DFT results

crystal & symmetry & functional & result \\
\hline
AgGe3Te4 & Imm2 & r2SCAN+rVV10 & ⟨V_Bader⟩(Ag) 20.4 Å³; ⟨V_Bader⟩(Ge) 19.7 Å³; ⟨V_Bader⟩(Te) 31.4 Å³ \\
cesium manganese gallium fluoride (CsMnGaF6) & Imma & HSE06 & computed energy gap 4.63 eV \\
MgNiPd4Ga2 intermetallic & P4/mmm & r²SCAN & real permittivity ε′ at 633 nm -12; ε2 at 633 nm 17 \\
silver technetium bromide (AgTcBr5) & C2/c & r2SCAN+rVV10 & distance to the convex hull 90 meV atom⁻¹; cohesive energy 2.91 eV per atom; crystal density 4.79 g cm⁻³ \\